{"compound": "SrCaO2", "space_group": "P-6m2", "system": "+2% uniaxial strain along [1-100]", "method": "PBE+D3", "remark": "doubtful", "mean electron effective mass [electron masses]": 0.73}
{"compound": "Al4CoNi2Ti", "space_group": "Pmmm", "system": "constrained to the CoNi2CuAl4 lattice", "method": "PBE", "theoretical band gap [eV]": 0.0}
{"compound": "ordered Sn0.5Si0.5O2", "space_group": "P-421m", "method": "PET-MAD-S 1.6+D3(BJ) (machine-learned potential)", "bulk modulus [GPa]": 244}
{"compound": "cubic BaTiO3", "space_group": "Pm-3m", "method": "B3LYP", "theoretical band gap [eV]": 3.3, "observed": "band gap = 3.41 eV (thermal gap from high-temperature equilibrium conductivity (above 600 C), conductivity minimum vs PO2)"}
{"compound": "AlO6Sn2Ta", "space_group": "P4/mmm", "method": "LDA", "lowest optical phonon at the zone centre (negative if imaginary) [cm⁻¹]": -143.6}
{"compound": "AlN4Sc2Y", "space_group": "I-4m2", "method": "PBEsol", "theoretical smallest direct gap [eV]": 0.304}
{"compound": "Se2Te2VW", "space_group": "P-6m2", "method": "rev-vdW-DF2", "net magnetic moment [μB per atom]": 0.2}
{"compound": "berlinite AlO4P", "space_group": "P3221", "method": "PBE", "mean electron effective mass [electron masses]": 0.51}